Computed values

[rev-vdW-DF2] clean (100) facet of TiC, ordered monolayer of the thiol C8H18S (R-SH → RS* + ½ H2, R = octyl), molecules packed at 5.36 per nm², 1 to a cell (remark: this kind of calculation missed its lab check; such tilts were far too large): chain tilt with respect to the substrate normal = 24 degrees
[rev-vdW-DF2] diamond(111), with one H on each top C atom, ordered monolayer of the alkene C6H12 (C-H* + R-CH=CH2 → C-CH2CH2R*, R = butyl), 4.56 molecules per nm², 1 per cell (remark: this kind of calculation missed its lab check; such tilts were far too large): chain tilt with respect to the substrate normal = 22 degrees
[rev-vdW-DF2] clean titanium (0001) surface, ordered monolayer of the thiol C10H5F17S (R-SH → RS* + ½ H2, R = 1H,1H,2H,2H-perfluorodecyl), molecules packed at 2.25 per nm², 1 to a cell (remark: this kind of calculation missed its lab check; r2SCAN+rVV10's magnetism here may be an artefact; such tilts were far too large; without spin, though the layer may be magnetic): chain tilt with respect to the substrate normal = 59 degrees
[rev-vdW-DF2] clean nickel (111) surface, ordered monolayer of the phosphonic acid C11H25O3P (R-PO(OH)2 → RPO3H* + ½ H2, R = undecyl), molecules packed at 3.21 per nm², 1 to a cell (remark: this kind of calculation missed its lab check; such tilts were far too large): chain tilt with respect to the substrate normal = 57 degrees
[rev-vdW-DF2] clean tantalum (110) surface, ordered monolayer of the phosphonic acid C11H26NO3P (R-PO(OH)2 → RPO3H* + ½ H2, R = 11-aminoundecyl), molecules packed at 4.35 per nm², 1 to a cell (remark: this kind of calculation missed its lab check; such tilts were far too large): chain tilt with respect to the substrate normal = 37 degrees
[rev-vdW-DF2] clean palladium (111) surface, ordered monolayer of the carboxylic acid C11H5F17O2 (R-COOH → RCOO* + ½ H2, R = 1H,1H,2H,2H-perfluorodecyl), molecules packed at 3.05 per nm², 1 to a cell (remark: this kind of calculation missed its lab check; r2SCAN+rVV10's magnetism here may be an artefact; such tilts were far too large): chain tilt with respect to the substrate normal = 46 degrees
[rev-vdW-DF2] clean (110) facet of RuO₂, ordered monolayer of the thiol C12H26S (R-SH → RS* + H*, R = dodecyl, H* on a surface anion), molecules packed at 2.55 per nm², 1 to a cell (remark: this kind of calculation missed its lab check; r2SCAN+rVV10's magnetism here may be an artefact; such tilts were far too large; without spin, though the layer may be magnetic): chain tilt with respect to the substrate normal = 62 degrees